{"compound": "In2(BF4)F", "space_group": "Cm", "method": "r2SCAN+rVV10 and r2SCAN", "elastic tensor component C11 [GPa]": 93.0, "elastic tensor component C12 [GPa]": 12.4, "elastic tensor component C13 [GPa]": -0.1, "elastic tensor component C22 [GPa]": 40.1, "elastic tensor component C23 [GPa]": 24.9, "elastic tensor component C33 [GPa]": 57.9}
{"compound": "BeCdSn2P4", "space_group": "I-4", "method": "DFT (r2SCAN)", "elastic tensor component C11 [GPa]": 107, "elastic tensor component C12 [GPa]": 52.7, "elastic tensor component C13 [GPa]": 53.3, "elastic tensor component C33 [GPa]": 113, "elastic tensor component C44 [GPa]": 52.9, "elastic tensor component C66 [GPa]": 52.8}
{"compound": "Fe3Al2Si3O12", "space_group": "Cc", "method": "r2SCAN+U and HSE06", "elastic tensor component C11 [GPa]": 307, "elastic tensor component C12 [GPa]": 114, "elastic tensor component C13 [GPa]": 118, "elastic tensor component C22 [GPa]": 312, "elastic tensor component C23 [GPa]": 114, "elastic tensor component C33 [GPa]": 308}
{"compound": "ordered Hg0.5Zn0.5Te", "space_group": "Cm", "method": "r2SCAN+rVV10 and r2SCAN", "elastic tensor component C44 [GPa]": 22.9, "elastic tensor component C55 [GPa]": 19.1, "elastic tensor component C66 [GPa]": 13.6, "elastic tensor component C15 [GPa]": 2.2, "elastic tensor component C25 [GPa]": 5.4, "elastic tensor component C35 [GPa]": -8.0}
{"compound": "FeOF (iron oxyfluoride)", "space_group": "Pmn21", "method": "r2SCAN+U and HSE06", "elastic tensor component C11 [GPa]": 304, "elastic tensor component C12 [GPa]": 117, "elastic tensor component C13 [GPa]": 125, "elastic tensor component C22 [GPa]": 181, "elastic tensor component C23 [GPa]": 125, "elastic tensor component C33 [GPa]": 191}
{"compound": "BaCa(BO3)F (BCBF)", "space_group": "Cm", "method": "DFT (r2SCAN)", "elastic tensor component C44 [GPa]": 25.2, "elastic tensor component C55 [GPa]": 32.5, "elastic tensor component C66 [GPa]": 6.4, "elastic tensor component C15 [GPa]": -1.7, "elastic tensor component C25 [GPa]": -1.4, "elastic tensor component C35 [GPa]": 0.4}
{"compound": "Cu2ZnTiS4", "space_group": "I-42m", "method": "DFT (r2SCAN)", "elastic tensor component C11 [GPa]": 108, "elastic tensor component C12 [GPa]": 78.2, "elastic tensor component C13 [GPa]": 72.0, "elastic tensor component C33 [GPa]": 103, "elastic tensor component C44 [GPa]": 29.3, "elastic tensor component C66 [GPa]": 34.9}
{"compound": "Ag2CdSnSeS3", "space_group": "Cm", "method": "r2SCAN+rVV10 and r2SCAN", "elastic tensor component C11 [GPa]": 84.7, "elastic tensor component C12 [GPa]": 38.4, "elastic tensor component C13 [GPa]": 53.9, "elastic tensor component C22 [GPa]": 78.2, "elastic tensor component C23 [GPa]": 50.6, "elastic tensor component C33 [GPa]": 71.1}
{"compound": "AgSc5S8", "space_group": "F-43m", "method": "DFT (r2SCAN)", "elastic tensor component C11 [GPa]": 97.5, "elastic tensor component C12 [GPa]": 65.7, "elastic tensor component C44 [GPa]": 30.0}
{"compound": "Mg2TeS", "space_group": "I-42d", "method": "r2SCAN+rVV10 and r2SCAN", "elastic tensor component C11 [GPa]": 60.9, "elastic tensor component C12 [GPa]": 42.6, "elastic tensor component C13 [GPa]": 42.7, "elastic tensor component C33 [GPa]": 60.6, "elastic tensor component C44 [GPa]": 25.1, "elastic tensor component C66 [GPa]": 23.7}
{"compound": "Y4O4S3", "space_group": "Amm2", "method": "DFT (r2SCAN)", "elastic tensor component C44 [GPa]": 49.2, "elastic tensor component C55 [GPa]": 22.4, "elastic tensor component C66 [GPa]": 66.9}
{"compound": "CdSe (cadmium selenide)", "space_group": "P63mc", "method": "r2SCAN+rVV10 and r2SCAN", "elastic tensor component C11 [GPa]": 74.4, "elastic tensor component C12 [GPa]": 47.4, "elastic tensor component C13 [GPa]": 40.0, "elastic tensor component C33 [GPa]": 83.1, "elastic tensor component C44 [GPa]": 12.2}
{"compound": "Zn4O3S", "space_group": "I-42m", "method": "DFT (r2SCAN)", "elastic tensor component C11 [GPa]": 159, "elastic tensor component C12 [GPa]": 113, "elastic tensor component C13 [GPa]": 113, "elastic tensor component C33 [GPa]": 147, "elastic tensor component C44 [GPa]": 60.9, "elastic tensor component C66 [GPa]": 61.0}
{"compound": "K2Cu(CO3)2", "space_group": "Fdd2", "method": "r2SCAN and HSE06", "elastic tensor component C11 [GPa]": 62.7, "elastic tensor component C12 [GPa]": 46.2, "elastic tensor component C13 [GPa]": 16.6, "elastic tensor component C22 [GPa]": 133, "elastic tensor component C23 [GPa]": 37.8, "elastic tensor component C33 [GPa]": 36.3}
{"compound": "MgScO(BO3)", "space_group": "Pmc21", "method": "DFT (r2SCAN)", "elastic tensor component C44 [GPa]": 107, "elastic tensor component C55 [GPa]": 51.4, "elastic tensor component C66 [GPa]": 51.6}
{"compound": "Mg2HgCdSe4", "space_group": "I-42m", "method": "r2SCAN+rVV10 and r2SCAN", "elastic tensor component C11 [GPa]": 64.6, "elastic tensor component C12 [GPa]": 47.0, "elastic tensor component C13 [GPa]": 46.3, "elastic tensor component C33 [GPa]": 60.5, "elastic tensor component C44 [GPa]": 22.3, "elastic tensor component C66 [GPa]": 22.5}
{"compound": "Cu2GaAlSe2S2", "space_group": "C2", "method": "DFT (r2SCAN)", "elastic tensor component C11 [GPa]": 134, "elastic tensor component C12 [GPa]": 65.1, "elastic tensor component C13 [GPa]": 36.2, "elastic tensor component C22 [GPa]": 109, "elastic tensor component C23 [GPa]": 64.0, "elastic tensor component C33 [GPa]": 133}
{"compound": "PbGe4O9", "space_group": "C2", "method": "DFT (r2SCAN)", "elastic tensor component C46 [GPa]": -15.8}
{"compound": "BaAg2SiTe2Se2", "space_group": "C2", "method": "r2SCAN+rVV10 and r2SCAN", "elastic tensor component C44 [GPa]": 19.3, "elastic tensor component C55 [GPa]": 12.3, "elastic tensor component C66 [GPa]": 7.8, "elastic tensor component C15 [GPa]": -11.8, "elastic tensor component C25 [GPa]": -3.8, "elastic tensor component C35 [GPa]": -7.1}
{"compound": "Pt4SeS3", "space_group": "P-4m2", "method": "DFT (r2SCAN)", "elastic tensor component C11 [GPa]": 202, "elastic tensor component C12 [GPa]": 55.7, "elastic tensor component C13 [GPa]": 122, "elastic tensor component C33 [GPa]": 309, "elastic tensor component C44 [GPa]": 25.3, "elastic tensor component C66 [GPa]": 10.9}
{"compound": "BaAgSb", "space_group": "P-6m2", "method": "r2SCAN+rVV10 and r2SCAN", "elastic tensor component C11 [GPa]": 106, "elastic tensor component C12 [GPa]": 35.4, "elastic tensor component C13 [GPa]": 23.0, "elastic tensor component C33 [GPa]": 60.4, "elastic tensor component C44 [GPa]": 25.2}
{"compound": "Cu2InGaS4", "space_group": "I-42m", "method": "DFT (r2SCAN)", "elastic tensor component C11 [GPa]": 108, "elastic tensor component C12 [GPa]": 70.7, "elastic tensor component C13 [GPa]": 65.9, "elastic tensor component C33 [GPa]": 104, "elastic tensor component C44 [GPa]": 44.1, "elastic tensor component C66 [GPa]": 48.4}
{"compound": "Cd2OS", "space_group": "Cm", "method": "DFT (r2SCAN)", "elastic tensor component C44 [GPa]": 18.5, "elastic tensor component C55 [GPa]": 17.8, "elastic tensor component C66 [GPa]": 13.4, "elastic tensor component C15 [GPa]": 0.0, "elastic tensor component C25 [GPa]": 5.3, "elastic tensor component C35 [GPa]": -14.3}
{"compound": "Zr2Pt2GaSb", "space_group": "I-42d", "method": "DFT (r2SCAN)", "elastic tensor component C11 [GPa]": 218, "elastic tensor component C12 [GPa]": 112, "elastic tensor component C13 [GPa]": 111, "elastic tensor component C33 [GPa]": 215, "elastic tensor component C44 [GPa]": 74.4, "elastic tensor component C66 [GPa]": 74.4}